Ru monomer on Cu(100) with a quarter of the first-layer atoms replaced by Sb / RPBE (remark: not checked against measurements; the adatom is metastable, as it's lower once it enters or rearranges the surface; it may sink or react before it hops; the added element's arrangement is assumed) / surface exchange barrier: 0.043 eV